Computed values

compound, space group, case, method, remark, result
PbSi7, Pm, -, PET-OMAD-S (machine-learned potential), -, G_Hill 41.57 GPa; aggregate Young's modulus Y (VRH) 105.0 GPa; Hill-averaged Poisson ratio 0.263; longitudinal sound velocity v_l (polycrystalline) 5.819 km s⁻¹; isotropic aggregate V_S 3.301 km s⁻¹; Debye temperature derived from elastic moduli 390.2 K
B2 FeRh, -, (001) in-plane biaxial strain of -3%, PBEsol, without LO-TO splitting, highest optical phonon frequency at Γ 214 1/cm
rhombohedral CdO2Sr, R-3m, same cell size and shape as SrCaO2, LDA, -, calculated minimum vertical band gap 2.193 eV
Ca3P2, P-3m1, "+2% uniaxial strain along [11-20], other dimensions held", PBE0, -, calculated band gap 2.28 eV
tetragonal Ba2Ni3O8Zr2, I4/mmm, -, PBEsol, -, magnetic moment per atom 0.02 Bohr magnetons per atom
TaZrC, P3m1, on the lattice of TaNbC, PBE, -, average nearest-neighbor distance 2.196 Å; ⟨d⟩ from the Zr site to its 3 NNs 2.244 Å
rhombohedral InN2Y, R-3m, -, LDA, -, average electron effective mass 0.17 m0
monoclinic MgO2Sn, Cm, -, PBE+D3(BJ), -, average electron effective mass 0.45 m0
TaNbC2, R-3m, "+3.6% biaxial strain in the (0001) plane, other dimensions held", LDA, -, mean density of states in a window of roughly ±0.2 eV centred on E_F 0.381 states/eV per atom; mean magnitude of the group velocity on the Fermi surface 6.746 10⁵ m/s
cubic As4Si3, Fd-3m, -, PBEsol, -, calculated band gap 0.00 eV
WSTe, R3m, R3m order with 55% unlike pairs, vdW-DF-C09, doubtful: it includes the strain energy of another functional's geometry, heat of formation -0.48 eV/atom
tetragonal AsLi2NPb, P4/mmm, (001) in-plane biaxial strain of -0.5%, optB88-vdW, -, softest optical mode frequency at q = 0 (negative if unstable) -58.17 1/cm
orthorhombic ordered W0.5Mo0.5O3, Cmcm, "Cmcm-type order, 100% pairs of dissimilar atoms", PBEsol, doubtful: the gap is so narrow that the bands may be inverted, average electron effective mass 0.24 m0
CuAu-ordered InGaP2, P-4m2, -, LDA, -, cell volume per atom 22.2 Å3/atom
hexagonal Au2CoSn, P-6m2, -, PBEsol, not the ground state, magnetic moment per atom 0.47 Bohr magnetons per atom
orthorhombic AuInO, Cmme, under 1.5 GPa pressure, PBE+D3(BJ), doubtful, mean density of states in a window of roughly ±0.2 eV centred on E_F 0.070 states/eV per atom